* In₂O₃ in the amorphous state, reaction In-O + H2O → In-OH + H-O of one molecule with one In-O bond, molecular precursor state for attack at In bonded to 6 O, leaving O bonded to 3 In at 98° and 138° to the target bond, a single 2.02 Å bond selected for low TS energy: r²SCAN+rVV10 (remark: a learned potential made the glass; other bonds change too) distance of the departing oxygen atom from the attacked indium atom 2.02 Å, In–O_mol distance at the attacked In 2.34 Å, distance d(O–H) between the molecule's O and the H being transferred 1.00 Å, d(O_leaving–H_transferred) 2.38 Å